formula	space group	method	remark	magnetic moment [μB/atom]
orthorhombic Na24BeTe7F12	Amm2, no. 38	r2SCAN meta-GGA	-	0.0
LiCu9Zn7Al2	R3m	DFT (PBEsol)	-	0.0
tetragonal NaCdPb	P4/nmm, no. 129	DFT (PBE)	-	0.0
monoclinic GeIrSe	P2_1/c, no. 14	r2SCAN+rVV10	-	0.0
tetragonal chromium(II,III) oxide	I4_1/amd, no. 141	r2SCAN+U	the magnetic order is undecided	0.0
orthorhombic RbBa3As2H	Imm2, no. 44	r2SCAN meta-GGA	-	0.0
tetragonal ZrNiSiAs	P4/nmm, no. 129	r2SCAN meta-GGA	the magnetic order is undecided	0.0
hexagonal ZrNi2Zn	P6_3/mmc, no. 194	DFT (PBEsol)	-	0.0
cubic LiPtSn	F-43m, no. 216	r2SCAN meta-GGA	-	0.0
CsTeF5	P1	r2SCAN meta-GGA	-	0.0
trigonal Ge4Te3I2	P-3m1, no. 164	r2SCAN+D4	-	0.0
Zr2AlN MAX phase	-	r2SCAN+rVV10	-	0.0